Computed values

When rhombohedral Cu₂Pd₃ (#166) is calculated with MACE-MPA-0 (machine-learned potential), the heat of formation is -0.04 eV/atom.
We ran PET-OMat-S (machine-learned potential) on hexagonal CHfNZr (#187) (periodic 2/2 multilayer) and found that its heat of formation is -1.37 eV/atom.
When monoclinic MoO₄Ta (#10) is calculated with r²SCAN+rVV10 (remark: doubtful: it includes the strain energy of another functional's geometry), the heat of formation is -2.33 eV/atom.
We ran r²SCAN+SOC on Cu3Au-type Ir₃V (remark: doubtful: it includes the strain energy of another functional's geometry) and found that its heat of formation is -0.53 eV/atom.